At the HSE06 level, a Si vacancy with added 2 H near the interface of SiO2 on Si(001) (model 3) (3.4 Å into the Si from interface 1) (remark: one site in one model; a metastable level; includes a wider rearrangement of the stack; this method missed its lab check) shows an E_t − E_v (+2/+1), Si of 0.04 eV.